Calculated properties

Task: estimate the DFT-r2SCAN result for In<sub>6</sub>SbAs<sub>5</sub> [Cm].
Answer: mean distance from the In site to its 4 nearest neighbours 2.733 Å

Task: estimate the r2SCAN+SOC result for Na<sub>3</sub>H<sub>2</sub>F [Immm].
Answer: electron effective mass 0.53 m_e